We ran LAK on r2SCAN geometries on an H atom (neighbours Ga at 1.66 Å (which has 3 O), In at 1.98 Å (5 O); nearest O at 2.63 and 2.69 Å) at an O vacancy holding two H (charge 0; as two H on metals; the missing O was bonded to 2 In and 1 Ga; nearest metals Ga at 1.9 Å, In at 2.0 Å, In at 2.5 Å, Zn at 3.1 Å and Ga at 3.4 Å) in amorphous InGaZnO4 (cooled at 3 K/ps) (remark: such values missed their lab check, which had only other elements; a learned potential made the glass) and found that its electric quadrupole coupling constant C_Q of the ²H nucleus is 0.071 MHz and its asymmetry ηQ of the quadrupole coupling tensor is 0.32.